Calculations on tetragonal PtCu2 in No. 139 with PBE (remark: doubtful: it includes the strain energy of another functional's geometry) yield a ΔE_f of -0.08 eV atom⁻¹. Calculations on tetragonal SnGeC14 in No. 115 with PBEsol yield a ΔE_f of 1.03 eV atom⁻¹. Calculations on trigonal Sn3Ge3Si2 in No. 156 with PBE yield a ΔE_f of 0.10 eV atom⁻¹. With r2SCAN, we obtain for Sn2GeSi in Pmm2 (remark: doubtful: it includes the strain energy of another functional's geometry) a ΔE_f of 0.14 eV atom⁻¹. Calculations on InGaS2 in P-6m2 with PBE+D3(BJ) yield a ΔE_f of -0.63 eV atom⁻¹. Calculations on rock-salt YSe in Fm-3m with LAK yield a ΔE_f of -1.84 eV atom⁻¹. Calculations on hexagonal Sc2InGaO6 in No. 187 with PBEsol yield a ΔE_f of -2.63 eV atom⁻¹. Calculations on monoclinic Al8Te2Se3S3 in No. 8 with rev-vdW-DF2 yield a ΔE_f of -0.71 eV atom⁻¹. With PW91, we obtain for Zr2SiN4 in Pm (remark: doubtful: it includes the strain energy of another functional's geometry) a ΔE_f of -1.15 eV atom⁻¹. With PET-OMat-S (machine-learned potential), we obtain for monoclinic PtPdTe2S2 in No. 10 a ΔE_f of -0.32 eV atom⁻¹. With WC, we obtain for monoclinic RbGeBrI2 in No. 8 (remark: doubtful: it includes the strain energy of another functional's geometry) a ΔE_f of -1.03 eV atom⁻¹. Calculations on monoclinic ZrTi2NiSi4 in No. 6 with PBE yield a ΔE_f of -0.58 eV atom⁻¹.